We ran MACE-MPA-0 (machine-learned potential) on Cs2Tl3Cl5 [C2/m] and found that its lowest optical phonon frequency at Γ (imaginary shown as negative) is 12.63 cm-1.

We ran LDA on Ti4In2C [I41/amd] and found that its density of states within about 0.4 eV of the Fermi energy is 0.799 states/eV per atom.

We ran PBEsol on Ti4Co3IrAs4 [P-43m] and found that its V/N is 14.9 Å³/atom.

We ran optB86b-vdW on Ga substituting for Al in TiMo5Al2 [R-3m] (1 in 8) and found that its density of states within about 0.4 eV of the Fermi energy is 1.127 states/eV per atom.

We ran HSE03 on a neutral selenium vacancy defect (VSe) (next to 2 Pd and 1 Sn) in Pd2SnTe3Se3 [Cm] (27-atom cell) and found that its density of states within about 0.4 eV of the Fermi energy is 0.389 states/eV per atom.

We ran HSE06 on a (100) slab of LaZnAl [Imm2] (9.2 Å film) and found that its density of states within about 0.2 eV of the Fermi energy is 0.527 states/eV per atom.

We ran r2SCAN+rVV10 on N substituting for S in a sheet of GeS (11.1% N) (remark: doubtful: a missing or small moment may come from starting with too little spin, or none) and found that its work function φ is 6.06 eV.

We ran PBEsol on a barium substitutional on rubidium (BaRb) in RbK4CuO2Se [P4/mmm] (1 in 4) and found that its energy of substitution is -0.70 eV.